Calculated properties

r2SCAN+rVV10 run on half-monolayer (2×1) phase of O in triply coordinated sites on Mo(110), C atom (bonded to H and 2 C; C-C 1.37 to 1.44 Å; one of 2 alike) of intact adsorbed MgCp2, adsorbed at an areal density of 0.89/nm² (remark: partly dissociated, with a bond stretched by over 18%) finished: length of the C–H bond = 1.08 Å, height relative to the topmost heavy atom of the surface before adsorption = 2.8 Å
r2SCAN+rVV10 run on adsorbate-free W (110) facet, C atom (bonded to 3 H and N; one of 8 alike) of intact adsorbed Hf(NMe2)4, adsorbed at an areal density of 0.88/nm² (remark: at best metastable, as a reacted form is lower) finished: length of the C–H bond = 1.10 Å, length of the C–N bond = 1.45 Å, height relative to the topmost heavy atom of the surface before adsorption = 5.4 Å
r2SCAN+rVV10 run on α-cristobalite SiO2(101) slab with single (Q3) silanols at a coverage of 4.9 nm⁻², C atom (in C2H5F4W; bonded to 3 H and C) of the adsorbed product of the step O-WF5* + BEt3 → O-WEtF4* + BEt2F (earlier: WF6 binds at O-H and loses F as HF), adsorbed at an areal density of 0.61/nm² (remark: the product may have lower forms) finished: length of the C–H bond = 1.09 Å, bonded C–C distance = 1.51 Å, height relative to the topmost heavy atom of the surface before adsorption = 1.3 Å
r2SCAN+rVV10 run on amorphous Al2O3 with 7.2 OH per nm², C atom (bonded to 2 H, and to O and Al of the surface) of intact adsorbed CH2, coverage 0.90 per nm² (remark: one small patch, and a learned potential made the glass; the surface is metastable, as it has a lower form; at best metastable, as a reacted form is lower; a bond of the surface opens) finished: length of the C–H bond = 1.09 Å, bond length between adsorbate C and surface O = 1.50 Å, bond length between adsorbate C and surface Al = 2.01 Å, height relative to the topmost heavy atom of the surface before adsorption = -0.4 Å
r2SCAN+rVV10 run on pristine p(2×2)-reconstructed Si(100) with buckled dimers, C atom (in C2H6Al; bonded to 3 H and Al; one of 2 alike) of reacted AlMe3 (split into C2H6Al (on Si) and CH3 (on Si)), adsorbed at an areal density of 0.85/nm² (remark: other products may be lower) finished: length of the C–H bond = 1.09 Å, length of the C–Al bond = 1.96 Å, height relative to the topmost heavy atom of the surface before adsorption = 3.2 Å
r2SCAN+rVV10 run on bare Ru(0001), C atom (bonded to H and 2 C, and to Ru of the surface; one of 4 alike) of intact adsorbed MgCp2, coverage 0.99 per nm² (remark: partly dissociated, with a bond stretched by over 18%) finished: length of the C–H bond = 1.08 Å, shortest C–C bond = 1.42 Å, d_max(C–C) = 1.46 Å, bond length between adsorbate C and surface Ru = 2.37 Å, height relative to the topmost heavy atom of the surface before adsorption = 2.4 Å
r2SCAN+rVV10 run on Ir(111) with a quarter monolayer of O adsorbed at fcc hollows in a (2×2) pattern, C atom (in C6H14NSi; bonded to H, N and 2 C; one of 2 alike) of reacted SiH3(NiPr2) (split into C6H14NSi (on Ir and O), 2 × H (on Ir) and OH (with O from the slab, with no bond to the surface)), adsorbed at an areal density of 0.98/nm² (remark: other products may be lower) finished: length of the C–H bond = 1.10 Å, length of the C–N bond = 1.48 Å, bonded C–C distance = 1.53 Å, height relative to the topmost heavy atom of the surface before adsorption = 2.1 Å
r2SCAN+rVV10 run on gaseous triisopropoxoaluminium (Al(OiPr)3), C atom (bonded to 3 H and C; one of 6 alike), isolated molecule finished: length of the C–H bond = 1.09 Å, bonded C–C distance = 1.52 Å
r2SCAN+rVV10 run on β-Si3N4(0001) with 6.0 NH2 and 6.0 NH per nm², C atom (in C5H7O2, which has no bond to the surface; bonded to 3 H and C; one of 2 alike) of reacted acetylacetone (enol) (split into C5H7O2 (with no bond to the surface) and H (on N)), coverage 0.67 per nm² (remark: other products may be lower) finished: length of the C–H bond = 1.09 Å, bonded C–C distance = 1.52 Å, height relative to the topmost heavy atom of the surface before adsorption = 3.7 Å
r2SCAN+rVV10 run on bare TiN(100), C atom (bonded to H, 2 C and Ru; one of 4 alike) of intact adsorbed tricarbonyl(1,3-cyclohexadiene)ruthenium, coverage 0.86 per nm² finished: length of the C–H bond = 1.09 Å, shortest C–C bond = 1.43 Å, d_max(C–C) = 1.51 Å, length of the C–Ru bond = 2.25 Å, height relative to the topmost heavy atom of the surface before adsorption = 4.1 Å
r2SCAN+rVV10 run on hydroxylated monoclinic HfO2(001) surface (7.6 bridging OH/nm²), C atom (in C6H16HfN2; bonded to 2 H, N and C; one of 2 alike) of the adsorbed product of the step O-H* + O-Hf(NEtMe)3* → (O)2Hf(NEtMe)2* + HNEtMe (earlier: Hf(NEtMe)4 binds at O-H and loses NEtMe as HNEtMe), adsorbed at an areal density of 0.95/nm² (remark: the product may have lower forms) finished: length of the C–H bond = 1.10 Å, length of the C–N bond = 1.45 Å, bonded C–C distance = 1.52 Å, height relative to the topmost heavy atom of the surface before adsorption = 3.6 Å
r2SCAN+rVV10 run on gaseous (benzene)(1,3-cyclohexadiene)ruthenium (Ru(C6H6)(chd)), C atom (bonded to H, 2 C and Ru; C-C 1.41 to 1.42 Å, C-Ru 2.24 Å; one of 6 alike), isolated molecule finished: length of the C–H bond = 1.08 Å